Simulation summary

* MgGa2GeO6 (space group C2/c): r2SCAN+D3(BJ) calculated VBM–CBM gap 3.01 eV
* BiSb3Se6 (space group P21/m, #11), (100)-oriented surface, 11.4 Å film: HSE06 mean nearest-neighbor separation 2.665 Å, separation of the film's two opposite outermost atomic planes 9.384 Å, separation of the closest pair of atoms 2.532 Å